Within r²SCAN, trigonal ScCu$_{3}$In$_{2}$O$_{6}$ in P$\bar{3}$m1 (remark: without LO-TO splitting) is found to have a highest Γ-point phonon frequency of 736 cm⁻¹.
Within PET-OMAD-S (machine-learned potential), orthorhombic Y$_{2}$S$_{2}$Se in Immm (shear strain of +6.75% between the [010] and [100] directions) is found to have a min. optical phonon freq. at Γ (imag. as negative) of 61.22 cm⁻¹.
Within r2SCAN+D3(BJ), rhombohedral ordered Sc$_{0.4}$In$_{0.2}$Al$_{0.4}$N in R3m is found to have a calculated VBM–CBM gap of 1.2 eV.
trigonal Fe$_{7}$Al$_{2}$ in P$\bar{3}$m1 ((0001) biaxial strain, ε$_{∥}$ = +3.6%, ε$_{⊥}$ = 0) was studied in EAM (force field), where its strain energy per atom equals 33.42 meV atom⁻¹ and its avg. in-plane stress (+ = tension) equals 10.84 GPa.
Within r²SCAN, orthorhombic ordered In$_{0.25}$Al$_{0.75}$P$_{0.5}$As$_{0.5}$ in Pmm2 is found to have a ρ of 3.692 g/cm^3, an average nearest-neighbor distance of 2.433 Å, an a-axis length of 4.009 Å, a lattice parameter b of 4.022 Å, a c-axis lattice parameter of 11.37 Å and an In-site bond length averaged over the 4 nearest neighbours of 2.568 Å.
monoclinic Ga$_{2}$Se$_{3}$ (-0.8% biaxial strain parallel to (001)) was studied in r²SCAN, where its strain energy per atom equals 0.846 meV atom⁻¹ and its avg. in-plane stress (+ = tension) equals -0.683 GPa.
tetragonal Ni$_{2}$Cu$_{2}$Al in I4/mmm (-2% biaxial strain parallel to (001)) was studied in GGA-PBEsol, where its near-Fermi-level density of states (DOS, window half-width ≈ 0.2 eV) equals 0.419 states/eV per atom, its strain energy per atom equals 1.862 meV atom⁻¹ and its avg. in-plane stress (+ = tension) equals -0.665 GPa.
Within HSE, rhombohedral La$_{2}$AsBi in R$\bar{3}$m is found to have an elastic tensor component C$_{33}$ of 94.82 GPa, an elastic tensor component C$_{44}$ of 49.84 GPa, a Poisson's ratio (Voigt–Reuss–Hill average) of 0.248, a longitudinal wave speed c$_{L}$ in a polycrystal of 3.904 km/s, a transverse wave speed c$_{T}$ in a polycrystalline solid of 2.259 km/s and a θ$_{D}$ from the mean sound velocity of 233.2 K.
Ca3SSe2 in P-3m1 was studied in DD-RSH-CAM, where its calculated VBM–CBM gap equals 3.6 eV.
GaSCl in P21/m was studied in PET-OMat-S+D3(BJ) (machine-learned potential) (remark: without LO-TO splitting), where its highest Γ-point phonon frequency equals 426 cm⁻¹.
hexagonal Ru$_{5}$Ni in P$\bar{6}$m2 was studied in GGA-PBEsol, where its min. optical phonon freq. at Γ (imag. as negative) equals 83.78 cm⁻¹, its e-ph resistivity at 300 K (I ∥ ab) equals 9.385 μΩ·cm, its phonon-limited resistivity along the c axis at 300 K equals 13.57 μΩ·cm, its EPC constant λ equals 0.428 and its electron mean free path λ (300 K) equals 6.023 nm.
Sc4Se3S in Pm-3m was studied in GGA-PBEsol, where its calculated VBM–CBM gap equals 0.0 eV.